Computed values

AlCo (space group Pm-3m, No. 221), interstitial Br (Br_i), at 1 bar Br2, assuming no compound formation by RPBE on rescaled r2SCAN geometries (remark: not checked against measurements; run without spin, though r2SCAN would give the crystal moments; the small cell strains the interstitial, raising its energy) → log10 of the solubility in Br atoms per host atom (100 °C) -132.9, log10 of the solubility in Br atoms per host atom (400 °C) -75.7, log10 of the solubility in Br atoms per host atom (800 °C) -49.1
ZrO2(-111) (monoclinic, clean surface), C atom (bonded to 3 H and N; one of 6 alike) of intact adsorbed ZrCp(NMe2)3, coverage 0.75 × 10¹⁴ cm⁻² by r2SCAN on r2SCAN+rVV10 geometries → Bader charge of C (ground state) 0.33 e, Bader charge of C (with the core hole, counting its charge) -0.79 e, adsorbate's gain of Bader electrons with the core hole (which overstates the charge transfer) 0.15, range of the initial-state C 1s shifts over the like atoms (highest less lowest) 0.38 eV
reaction Ta(N(CH3)2)5(NH)* + H* → Ta(N(CH3)2)4(NH)* + HN(CH3)2* on N-terminated ε-TaN(10-11) by rev-vdW-DF2 (remark: this method puts whole depositions too far uphill) → reaction energy (each species adsorbed separately) -1.82 eV
perovskite-type BaTiO3 in which yttrium replaces 1 of the barium atoms and aluminum replaces 1 of the titanium atoms in 8 formula units, one quasirandom supercell, relaxed to zero stress, Cm, pseudocubic axes chosen so that a ≤ b ≤ c by r2SCAN+rVV10 (remark: not checked against measurements; includes local shifts around the defects) → mean polar displacement of Ti along a 0.036 Å, mean polar displacement of Ti along b 0.036 Å, mean polar displacement of Ti along c 0.124 Å